amorphous In-Ga-Zn oxide (In:Ga:Zn = 1:4:1), Ga atom (neighbours O at 1.87, 1.88, 2.00 and 2.17 Å; H at 1.68 Å; nearest metal Ga at 2.94 Å; 1.68 Å from the defect) at an O vacancy holding one H (charge 0; as H on metal; the missing O was bonded to 1 In, 1 Ga and 1 Zn; nearest metals In at 1.9 Å, Ga at 1.9 Å, Zn at 2.3 Å, Ga at 3.5 Å and Ga at 3.7 Å) / LAK on r2SCAN geometries (remark: not checked against measurements; a learned potential made the glass; it may ionize in a larger cell; the isotropic part lacks core polarization; this form is never the stable one in HSE06) / isotropic ⁶⁹Ga hyperfine coupling: 450 MHz / principal ⁶⁹Ga hyperfine value (smallest in size): 432 MHz / principal ⁶⁹Ga hyperfine value (middle in size): 433 MHz / principal ⁶⁹Ga hyperfine value (largest in size): 485 MHz
a-GaZnO (Ga:Zn = 1:1), Ga atom (neighbours O at 1.82, 1.82, 1.86 and 1.91 Å; nearest metal Ga at 2.99 Å; 4.97 Å from the defect) at an O vacancy holding one H (charge 0; as H on metal; the missing O was bonded to 1 Ga and 2 Zn; nearest metals Zn at 1.6 Å, Ga at 1.9 Å, Zn at 1.9 Å, Ga at 3.3 Å and Ga at 3.4 Å) / DFT (r2SCAN) (remark: not checked against measurements; a learned potential made the glass; this method's Ga and In couplings were 30 to 70% too small in two measured radicals; the isotropic part lacks core polarization; this form is never the stable one in HSE06) / isotropic ⁶⁹Ga hyperfine coupling: 118 MHz / principal ⁶⁹Ga hyperfine value (smallest in size): 113 MHz / principal ⁶⁹Ga hyperfine value (middle in size): 114 MHz / principal ⁶⁹Ga hyperfine value (largest in size): 129 MHz
a-InGaZnO (In:Ga:Zn = 3:1:2), Ga atom (neighbours O at 1.94, 1.95, 1.99 and 2.01 Å; H at 1.65 Å; nearest metal Ga at 2.97 Å; 1.65 Å from the defect) at an O vacancy holding one H (charge 0; as H on metal; the missing O was bonded to 2 In and 1 Ga; nearest metals Ga at 1.8 Å, In at 2.4 Å, In at 2.5 Å, Ga at 3.1 Å and Zn at 3.2 Å) / DFT (r2SCAN) (remark: not checked against measurements; a learned potential made the glass; it may ionize in a larger cell; this method's Ga and In couplings were 30 to 70% too small in two measured radicals; the isotropic part lacks core polarization; this form is never the stable one in HSE06) / isotropic ⁶⁹Ga hyperfine coupling: 218 MHz / principal ⁶⁹Ga hyperfine value (smallest in size): 203 MHz / principal ⁶⁹Ga hyperfine value (middle in size): 204 MHz / principal ⁶⁹Ga hyperfine value (largest in size): 246 MHz
a-InGaZnO (In:Ga:Zn = 1:3:2), metal with the most spin at an O vacancy holding one H (charge 0; with one electron trapped on metals) / DFT (r2SCAN) (remark: not checked against measurements; a learned potential made the glass; this method's Ga and In couplings were 30 to 70% too small in two measured radicals; the isotropic part lacks core polarization; such forms are almost never the stable ones; some sites may ionize in a larger cell; some sites have a separate and much higher structure than the next lower charge's) / isotropic ⁶⁹Ga hyperfine coupling (mean over 17 sites where that is Ga): 2155 MHz / isotropic ⁶⁹Ga hyperfine coupling (lowest of 17 sites where that is Ga): 604 MHz / isotropic ⁶⁹Ga hyperfine coupling (highest of 17 sites where that is Ga): 3920 MHz / scatter (1σ) of the isotropic ⁶⁹Ga hyperfine coupling (over 17 sites where that is Ga): 932 MHz
amorphous In-Ga-Zn oxide (In:Ga:Zn = 2:3:1), metal with the most spin at an O vacancy (charge +1) / HSE06 on r2SCAN geometries (remark: not checked against measurements; a learned potential made the glass; this method's Ga and In couplings were 30 to 70% too small in two measured radicals; the isotropic part lacks core polarization; such forms are almost never the stable ones; some sites may ionize in a larger cell) / isotropic ⁶⁹Ga hyperfine coupling (highest of 18 sites where that is Ga): 2811 MHz / scatter (1σ) of the isotropic ⁶⁹Ga hyperfine coupling (over 18 sites where that is Ga): 652 MHz
amorphous Ga2O3, Ga atom (neighbours O at 1.86, 1.88, 1.89 and 1.92 Å; nearest metal Ga at 2.99 Å; 3.99 Å from the defect) at an O vacancy with one H 3.0 Å away (charge 0; as H on metal; the missing O was bonded to 3 Ga; the metals nearest to the vacant site are Ga at 1.2 Å, Ga at 1.8 Å, Ga at 2.5 Å, Ga at 3.1 Å and Ga at 3.2 Å) / HSE06 on r2SCAN geometries (remark: not checked against measurements; a learned potential made the glass; this method's Ga and In couplings were 30 to 70% too small in two measured radicals; the isotropic part lacks core polarization; this form is never the stable one in HSE06) / isotropic ⁶⁹Ga hyperfine coupling: 34.3 MHz / principal ⁶⁹Ga hyperfine value (smallest in size): 32.1 MHz / principal ⁶⁹Ga hyperfine value (middle in size): 33.0 MHz / principal ⁶⁹Ga hyperfine value (largest in size): 37.7 MHz
a-InGaZnO (In:Ga:Zn = 1:2:1), Ga atom (neighbours O at 1.97, 1.97, 2.00 and 2.16 Å; nearest metal Zn at 2.93 Å; 1.99 Å from the defect) with the most spin in its sphere at an O vacancy holding one H (charge 0; as H on metal; the missing O was bonded to 1 In, 1 Ga and 1 Zn; nearest metals Zn at 1.7 Å, Ga at 2.0 Å, In at 2.6 Å, Ga at 3.1 Å and Ga at 3.3 Å) / LAK on r2SCAN geometries (remark: not checked against measurements; a learned potential made the glass; it may ionize in a larger cell; the isotropic part lacks core polarization; this form is never the stable one in HSE06) / isotropic ⁶⁹Ga hyperfine coupling: 3364 MHz / principal ⁶⁹Ga hyperfine value (smallest in size): 3296 MHz / principal ⁶⁹Ga hyperfine value (middle in size): 3297 MHz / principal ⁶⁹Ga hyperfine value (largest in size): 3498 MHz
a-GaZnO (Ga:Zn = 2:1), Ga atom (neighbours O at 1.82, 1.86, 1.90 and 1.94 Å; nearest metal Ga at 3.13 Å; 3.87 Å from the defect) at an O vacancy holding one H (charge 0; as H on metal; the missing O was bonded to 2 Ga and 2 Zn; nearest metals Ga at 1.8 Å, Ga at 2.0 Å, Zn at 2.1 Å, Zn at 2.7 Å and Zn at 2.8 Å) / HSE06 on r2SCAN geometries (remark: not checked against measurements; a learned potential made the glass; this method's Ga and In couplings were 30 to 70% too small in two measured radicals; the isotropic part lacks core polarization; this form is never the stable one in HSE06) / isotropic ⁶⁹Ga hyperfine coupling: 194 MHz / principal ⁶⁹Ga hyperfine value (smallest in size): 189 MHz / principal ⁶⁹Ga hyperfine value (middle in size): 190 MHz / principal ⁶⁹Ga hyperfine value (largest in size): 202 MHz
a-GaZnO (Ga:Zn = 5:1), Ga atom (neighbours O at 1.83, 1.85, 1.86 and 1.89 Å; nearest metal Zn at 3.12 Å; 2.65 Å from the defect) at interstitial H (charge 0; as unbonded H; nearest metals Zn at 2.4 Å, Ga at 2.6 Å, Ga at 2.7 Å, Ga at 2.7 Å and Ga at 2.8 Å) / DFT (r2SCAN) (remark: a learned potential made the glass; this method's Ga and In couplings were 30 to 70% too small in two measured radicals; the isotropic part lacks core polarization; this form is never the stable one in HSE06) / isotropic ⁶⁹Ga hyperfine coupling: -33.1 MHz / principal ⁶⁹Ga hyperfine value (smallest in size): -31.9 MHz / principal ⁶⁹Ga hyperfine value (middle in size): -33.1 MHz / principal ⁶⁹Ga hyperfine value (largest in size): -34.2 MHz
a-GaZnO (Ga:Zn = 1:2), Ga atom (neighbours O at 1.86, 1.88 and 1.95 Å; nearest metal Zn at 2.93 Å; 1.71 Å from the defect) with the most spin in its sphere at an O vacancy with one H 2.1 Å away (charge 0; as H on metal; the missing O was bonded to 1 Ga and 3 Zn; the metals nearest to the vacant site are Ga at 1.7 Å, Zn at 2.1 Å, Zn at 2.4 Å, Zn at 2.4 Å and Zn at 3.3 Å) / DFT (r2SCAN) (remark: not checked against measurements; a learned potential made the glass; it may ionize in a larger cell; this method's Ga and In couplings were 30 to 70% too small in two measured radicals; the isotropic part lacks core polarization; this form is never the stable one in HSE06) / isotropic ⁶⁹Ga hyperfine coupling: 2796 MHz / principal ⁶⁹Ga hyperfine value (smallest in size): 2735 MHz / principal ⁶⁹Ga hyperfine value (middle in size): 2737 MHz / principal ⁶⁹Ga hyperfine value (largest in size): 2916 MHz
amorphous In-Ga oxide (In:Ga = 1:1), Ga atom (neighbours O at 1.86, 1.90, 1.99 and 2.11 Å; nearest metal Ga at 2.92 Å; 1.92 Å from the defect) with the most spin in its sphere at an O vacancy with one H 3.1 Å away (charge 0; as H on metal; the missing O was bonded to 1 In and 2 Ga; the metals nearest to the vacant site are Ga at 1.9 Å, Ga at 2.2 Å, In at 2.2 Å, Ga at 2.6 Å and Ga at 3.5 Å) / LAK on r2SCAN geometries (remark: not checked against measurements; a learned potential made the glass; it may ionize in a larger cell; the isotropic part lacks core polarization; this form is never the stable one in HSE06) / isotropic ⁶⁹Ga hyperfine coupling: 1961 MHz / principal ⁶⁹Ga hyperfine value (smallest in size): 1899 MHz / principal ⁶⁹Ga hyperfine value (middle in size): 1903 MHz / principal ⁶⁹Ga hyperfine value (largest in size): 2080 MHz
a-InGaO (In:Ga = 1:5), Ga atom (neighbours O at 1.82, 1.85, 1.91 and 2.04 Å; nearest metal Ga at 2.98 Å; 4.96 Å from the defect) at an O vacancy holding one H (charge 0; as H on metal; the missing O was bonded to 3 Ga; nearest metals Ga at 1.9 Å, Ga at 1.9 Å, Ga at 2.5 Å, Ga at 3.3 Å and Ga at 3.5 Å) / DFT (r2SCAN) (remark: not checked against measurements; a learned potential made the glass; this method's Ga and In couplings were 30 to 70% too small in two measured radicals; the isotropic part lacks core polarization; this form is never the stable one in HSE06) / isotropic ⁶⁹Ga hyperfine coupling: 243 MHz / principal ⁶⁹Ga hyperfine value (smallest in size): 220 MHz / principal ⁶⁹Ga hyperfine value (middle in size): 222 MHz / principal ⁶⁹Ga hyperfine value (largest in size): 288 MHz